First-principles data

a Ge dangling bond (backed by two Si and one Ge) near the interface of SiO2 on relaxed Si0.25Ge0.75(001), 1.4 Å into the Si0.25Ge0.75 from interface 1, total charge 0, reaction: Ge• + H2O → Ge-OH + H
functional: r2SCAN
remark: one path at one site in one model; the released atom ends up bonded, not free; not checked against measurements
energy of the initial state relative to the neutral dangling bond alone and H2O in the gas: -0.07 eV
energy of the transition state relative to the neutral dangling bond alone and H2O in the gas: 1.39 eV
energy of the final state relative to the neutral dangling bond alone and H2O in the gas: 0.43 eV

a Ga dangling bond (backed by three N) near the interface of SiO2 on the polar faces of Al0.25Ga0.75N, 0.6 Å into the Al0.25Ga0.75N from interface 1, the metal face, (0001), of Al0.25Ga0.75N against SiO2, total charge 0, reaction: Ga• + H2O → Ga-OH + H
functional: r2SCAN+rVV10
remark: one path at one site in one model; the released atom ends up bonded, not free; may include a change elsewhere in the stack; the reactants have a lower arrangement; not checked against measurements
energy of the initial state relative to the neutral dangling bond alone and H2O in the gas: -1.70 eV

As dangling bond (back-bonded to two Ga) near the Al2O3/As-terminated GaAs(001) interface, 0.7 Å into the GaAs from interface 1, the upper As-terminated (001) face of GaAs against Al2O3, total charge 0, reaction: among the atoms of As• + H2O, a step that breaks O-H and forms As-H and Al-O
functional: r2SCAN+rVV10
remark: one path at one site in one model; the reactants have a lower arrangement; not checked against measurements
energy of the initial state relative to the neutral dangling bond alone and H2O in the gas: -1.01 eV

a Si dangling bond (backed by two N and one O) near the interface of Si2N2O on Si(001), 3.5 Å into the amorphous Si2N2O from interface 1, total charge 0, reaction: Si• + H2O → Si-OH + H
functional: RPBE
remark: one path at one site in one model; the released atom ends up bonded, not free; not checked against measurements
energy of the initial state relative to the neutral dangling bond alone and H2O in the gas: 0.56 eV
energy of the transition state relative to the neutral dangling bond alone and H2O in the gas: 1.67 eV
energy of the final state relative to the neutral dangling bond alone and H2O in the gas: 0.51 eV